First-principles data

Crystal, Symmetry, Theory, Result
LiO₈Pa₃, No. 139, r2SCAN meta-GGA, shear modulus 72 GPa; Young's modulus 192 GPa
Ca2BeAl2Si3, P3m1, r2SCAN meta-GGA, volume 20.4 Å³/atom